Calculated properties

Formula  Symmetry  Functional  Remark  Formation energy [eV per atom]
NiBaSi  P213, #198  PET-OMat-S (machine-learned potential)  -  -0.40
Cu2LiMg3  P4/mmm, #123  HSE06  doubtful: it includes the strain energy of another functional's geometry  -0.10
Ga5Co4Mn  P4/mmm, #123  PBEsol  -  -0.30
Au2CuIn  Pmmn  PET-OMAD-S (machine-learned potential)  -  -0.11
NbTi3SiC2  Cmcm, #63  HSE06  -  -0.91
SnCuNi2  P4/mmm, #123  HSE06  -  -0.13
AlAg5  Cmmm, #65  PBEsol  -  -0.06
Pd8Y3La3  R3, #146  rVV10+SOC  doubtful: it includes the strain energy of another functional's geometry  -0.86
Hg3Zn3Se5Te  C2/m, #12  PET-MAD-S 1.6 (machine-learned potential)  -  -0.26
Hf2TiSe3Te3  P3m1  r²SCAN+rVV10  -  -1.21
Pd4Zr2HfGe2Si2  Immm, #71  PBEsol  -  -0.89
Re3Ir  Pm-3m, #221  SOGGA  -  -0.11